compound  case  method  remark  result
(101)-oriented α-cristobalite SiO₂ with a single-silanol surface concentration of 4.9 × 10¹⁴ cm⁻²  O atom (in C6H15HfO3; bonded to C and Hf; one of 3 alike) of the adsorbed product of the step O-H* + Hf(OEt)4 → O-Hf(OEt)3* + EtOH, adsorbed at a surface density of 0.61 × 10¹⁴ per cm²  r2SCAN+rVV10  the product may have lower forms  bond length O-C 1.41 Å; bond length O-Hf 1.90 Å; height above the adsorbate-free surface's top heavy atom 2.5 Å
Si(111) with a full monolayer of CH₃ in on-top sites  O atom (in CO2; bonded to C, and to Si of the surface) of reacted CO2 (turned into C2H3O2 (with CH3 from the slab, on Si)), adsorbed at a surface density of 0.87 × 10¹⁴ per cm²  r2SCAN+rVV10  other products may be lower  bond length O-C 1.33 Å; bond length O-Si (to the surface) 1.73 Å; height above the adsorbate-free surface's top heavy atom -0.3 Å
am-HfO₂ with a surface OH concentration of 6.7 per nm²  O atom (bonded to C and Si, and to Hf of the surface) of intact adsorbed SiMe3(OMe), adsorbed at a surface density of 0.84 × 10¹⁴ per cm²  r2SCAN+rVV10  one small patch, and a learned potential made the glass  bond length O-C 1.44 Å; bond length O-Si 1.70 Å; bond length O-Hf (to the surface) 2.39 Å; height above the adsorbate-free surface's top heavy atom -1.2 Å
clean (110) surface of RuAl  O atom (in C4H10AlO; bonded to C and Al, and to Al of the surface) of reacted AlMe2(OiPr) (split into C4H10AlO (on Al and Ru) and CH3 (on Ru)), adsorbed at a surface density of 1.00 × 10¹⁴ per cm²  r2SCAN+rVV10  other products may be lower  bond length O-C 1.43 Å; bond length O-Al 1.84 Å; bond length O-Al (to the surface) 1.94 Å; height above the adsorbate-free surface's top heavy atom 2.1 Å
Ru(0001) with one fcc-bound H atom per top-layer Ru atom  O atom (in C2H2F3O2; bonded to C, and to 3 Ru of the surface) of reacted CF3COOH (turned into C2H2F3O2 (with H from the slab, on Ru)), adsorbed at a surface density of 0.99 × 10¹⁴ per cm²  r2SCAN+rVV10  other products may be lower  bond length O-C 1.41 Å; shortest bond length O-Ru (to the surface) 2.15 Å; longest bond length O-Ru (to the surface) 2.19 Å; height above the adsorbate-free surface's top heavy atom 1.6 Å
uncovered (111) face of rhodium  O atom (bonded to C) of intact adsorbed CO, adsorbed at a surface density of 1.01 × 10¹⁴ per cm²  r2SCAN+rVV10  -  bond length O-C 1.18 Å; height above the adsorbate-free surface's top heavy atom 2.6 Å
Mo(110), with half a layer of O in threefold hollows (2×1)  O atom (in C6H15O3Si; bonded to C and Si, and to Mo of the surface) of reacted Si(OEt)4 (split into C6H15O3Si (on Mo and O) and C2H5O (on Mo)), coverage 0.89 per nm²  r2SCAN+rVV10  other products may be lower  bond length O-C 1.46 Å; bond length O-Si 1.67 Å; bond length O-Mo (to the surface) 2.35 Å; height above the adsorbate-free surface's top heavy atom 1.2 Å
β-Si₃N₄(0001) surface with 6.0 NH₂ and 6.0 NH groups per nm²  O atom (in C5H13O2Si; bonded to C and Si; one of 2 alike) of the adsorbed product of the step N-H* + Si(nPr)(OMe)3 → N-Si(nPr)(OMe)2* + MeOH, adsorbed at a surface density of 0.67 × 10¹⁴ per cm²  r2SCAN+rVV10  the product may have lower forms  bond length O-C 1.42 Å; bond length O-Si 1.64 Å; height above the adsorbate-free surface's top heavy atom 2.5 Å